First-principles data

Within r2SCAN+rVV10 with HSE06 band edges, an orthorhombic distrontium germanide (001)/orthorhombic Sr2Sn(001) heterostructure is found to have a valence offset (film less substrate) of -0.327 eV and a conduction offset (film less substrate) of -0.0717 eV.
Fm-3m LiCl(100) on P-43m Cu3VSe4(100) was studied in r2SCAN+rVV10 with HSE06 band edges, where its valence offset (film less substrate) equals -2.94 eV and its conduction offset (film less substrate) equals 3.25 eV.
Within r2SCAN+rVV10 with HSE06 band edges, Fm-3m CaSe(100) on P-3m1 BaMg2Bi2(0001), fit 2 is found to have a valence offset (film less substrate) of -2.17 eV and a conduction offset (film less substrate) of 0.105 eV.
Within r2SCAN+rVV10 with HSE06 band edges, a rock-salt lithium fluoride (100)/orthorhombic barium zinc fluoride (010) heterostructure is found to have a valence offset (film less substrate) of -0.240 eV and a conduction offset (film less substrate) of 4.44 eV.
a cubic potassium magnesium fluoride (100)/cubic zirconium oxysulfide (110) heterostructure, lattice match 3 was studied in r2SCAN+rVV10 with HSE06 band edges, where its valence offset (film less substrate) equals -3.53 eV and its conduction offset (film less substrate) equals 2.78 eV.
Within r2SCAN+rVV10 with HSE06 band edges, a cubic strontium fluoride (111)/cubic potassium zinc fluoride (100) heterostructure, lattice match 4 is found to have a valence offset (film less substrate) of -1.99 eV and a conduction offset (film less substrate) of 0.699 eV.
Within r2SCAN+rVV10 with HSE06 band edges, Fd-3m La2Hf2O7(110) on R-3c LaAlO3(10-14) is found to have a valence offset (film less substrate) of 0.120 eV and a conduction offset (film less substrate) of 0.781 eV.
I4/mmm SnF4(001) on P63/mmc MoSe2(0001) was studied in r2SCAN+rVV10 with HSE06 band edges, where its valence offset (film less substrate) equals -5.60 eV and its conduction offset (film less substrate) equals -1.46 eV.